DFT results

| crystal | space group | case | functional | result |
|---|---|---|---|---|
| monoclinic ordered In$_{0.75}$Ga$_{0.25}$Te | Pm | - | PBE+D3(BJ) | lowest zone-centre optic mode frequency (negative when imaginary) 35.00 cm^-1 |
| monoclinic ordered Hf$_{0.5}$Zr$_{0.5}$SnO$_{4}$ | P2 | - | MACE-MPA-0 (machine-learned potential) | lowest zone-centre optic mode frequency (negative when imaginary) 107.8 cm^-1 |
| cubic ordered Al$_{0.75}$In$_{0.25}$P | P$\bar{4}$3m | +1% axial strain in the [001] direction | PBEsol | lowest zone-centre optic mode frequency (negative when imaginary) 91.68 cm^-1 |
| monoclinic ordered SnGe$_{0.5}$Si$_{1.5}$N$_{4}$ | Pm | - | PET-OMat-S (machine-learned potential) | lowest zone-centre optic mode frequency (negative when imaginary) 81.92 cm^-1 |
| hexagonal ordered W$_{0.25}$Mo$_{0.75}$Se$_{2}$ | P$\bar{6}$m2 | [0001]–[11$\bar{2}$0] shear strain: +4.5% | PBE+D3(BJ) | lowest zone-centre optic mode frequency (negative when imaginary) 12.65 cm^-1; average high-frequency dielectric constant 14.05; orientationally averaged refractive index in the long-wavelength limit 3.748 |
| cubic AgIn$_{2}$ | Fm$\bar{3}$m | - | PBEsol | lowest zone-centre optic mode frequency (negative when imaginary) 106.4 cm^-1 |
| trigonal ordered KAlS$_{0.5}$Se$_{1.5}$ | P3m1 | - | PET-OMAD-S+D3(BJ) (machine-learned potential) | lowest zone-centre optic mode frequency (negative when imaginary) -51.78 cm^-1 |
| orthorhombic ordered Mg$_{0.5}$Zn$_{0.5}$O | Pmc2$_{1}$ | +3% axial strain along [100] at fixed cross-section | rigid-ion Morse (force field) | lowest zone-centre optic mode frequency (negative when imaginary) 105.0 cm^-1 |